Simulation summary

At the rev-vdW-DF2 level, the band of the bend of OH bonded to two Hf (the 2nd highest in wavenumber of 4 such; one mode per cell) at the reacting site after the step O-H* + MoO2Cl2 → O-MoO2Cl* + HCl on hydroxylated (001) face of monoclinic-phase HfO2 with bridge-bonded OH at an areal density of 7.6 nm⁻² (1.1 nm² cell) (remark: such values missed their lab check in r2SCAN+rVV10; the product may have lower forms) shows a harmonic wavenumber of 1134 cm-1. At the r2SCAN+rVV10 level, wurtzite GaN with Lu on 33.3% of the cation sites ((0001) film at +2% biaxial strain, one quasi-random Ga32Lu16N48 cell) shows a mean Born effective charge of Ga (perpendicular to c) of 2.75 e, a mean Born effective charge of Ga (along c) of 2.81 e, a mean Born effective charge of Lu (perpendicular to c) of 2.83 e, a mean Born effective charge of Lu (along c) of 3.32 e, a mean Born effective charge of N (perpendicular to c) of -2.77 e and a mean Born effective charge of N (along c) of -2.98 e. According to HSE06-D3(BJ)//r2SCAN+rVV10, the reaction O-H* + SiH2Cl2 → O-SiH2Cl* + HCl (first ligand exchange) on hydroxylated bixbyite In2O3(111), with 3.4 bridging OH per nm² (1.78 nm² cell) (remark: not checked against measurements; includes a rearrangement of the surface) has an adsorption energy before reaction (negative if bound) of -1.84 eV. According to RPBE//r2SCAN+rVV10, the etch step (*O)2Si(OH)2 + HCl(g) + H2O(g) → (*O)2SiCl(OH) + H2O(g) + H2O(g) (HCl replacing OH, with H2O as the proton's relay) on hydroxylated α-quartz SiO2(0001) surface with a geminal silanol density of 9.7 OH/nm² (1.44 nm² cell) (remark: not checked against measurements; a proton is already shared or passed in the adsorbed state) has a co-adsorption energy of both molecules before reaction (negative if bound) of -0.20 eV. According to r2SCAN on HSE06 geometries, the As–O complex (AsGa–OAs) in ZB GaAs (charge 0, spin 1/2, about C3v symmetry, nucleus: O with 3 Ga at 1.98 Å, part of the defect, 3.11 Å from the atom with the most spin) (remark: this charge is never the stable one; the cell is far too small for this state) has a quadrupole coupling eQVzz/h of ¹⁷O of 7.89 MHz and a net spin on the atom (in its Voronoi cell) of 0.039 electrons. At the r2SCAN level, the noncentrosymmetric orthorhombic Pca2₁ polymorph of ZrO2 (clamped to the polar phase's (101) plane at +2% biaxial strain, in its own lowest orientation) (remark: not checked against measurements) shows an energy relative to the polar Pca21 film of 0.0 meV per formula unit. According to binary-encounter-Bethe (BEB) theory on Hartree-Fock orbitals with an ωB97M-V threshold, gaseous IrCp(NMe3) (name: (cyclopentadienyl)(trimethylamine)iridium) (remark: not checked against measurements) has a total electron-impact ionization cross section at 8 eV of 0.919 Å² and a total electron-impact ionization cross section at 10 eV of 2.36 Å². According to RPBE//r2SCAN+rVV10, the reaction N2H4(g) + H* → N2H3* + H2(g) (exchange with a surface group; the molecule's H atom bonds to the surface group's H atom, and the rest of the molecule stays on the surface) at a surface Al atom on H-covered AlN(0001) (H on three top atoms in four, 1.00 nm² cell) (remark: not checked against measurements; other bonds change too) has a reaction energy (from the separated reactants to the separated products) of -2.40 eV, a reaction energy (from the separated reactants to the adsorbed products, before desorption) of -2.48 eV and a desorption energy of the gaseous product of 0.08 eV. At the PBE0-D3(BJ) on r2SCAN+rVV10 geometries level, the reaction Mg-O + HF → Mg-F + H-O of one molecule with one Mg-O bond in amorphous phase of MgAl2O4 (lowest found in a search over such bonds) (remark: the same calculation in r2SCAN+rVV10 missed its lab check on reaction energies; a learned potential made the glass; the search is unsure in glasses with a metal; the attacked bond doesn't fully break; includes a lasting rearrangement of the glass) shows a reaction energy (from the free gas and the empty glass, negative if favourable) of -1.73 eV. At the optB88-vdW//rev-vdW-DF2 level, the reaction MoBr4* → MoBr3* + Br* on Mo(110) precovered with 10.7 H per nm² (1.12 nm² cell) (remark: the same calculation in rev-vdW-DF2 missed its lab check on clean surfaces' barriers; it may split as it lands) shows an activation barrier from the adsorbed reactant of 0.63 eV. At the vdW-DF2 level, CH3CH(OH)CH3 on a clean nickel (111) surface (coverage 1.20 per nm², intact) shows a shortest bond from adsorbate O to surface Ni of 2.21 Å. According to rev-vdW-DF2, the reaction Rh(C2H4)2(acac)* → Rh(C2H4)2* + acac* on Rh(211) precovered with 7.9 NH per nm² (1.78 nm² cell, acac: acetylacetonate) has a Rh-O distance in the transition state (breaking bond) of 2.24 Å, a magnitude of the transition state's imaginary frequency (rigid slab) of 64 cm-1, a net Bader charge on the adsorbate in the transition state of -0.23 e and a zero-point correction to the forward barrier of -0.06 eV.